First-principles data

Formula & Space group & Theory & N(E) within ~0.2 eV of E_F [states/eV per atom] & Spin polarisation of the electronic states near the Fermi level [%] & Largest single-site spin moment (m_max) [μ_B] \\
\hline
LiAgV2O4 & No. 10 & GGA-PBE & 0.572 & 98.57 & 1.787 \\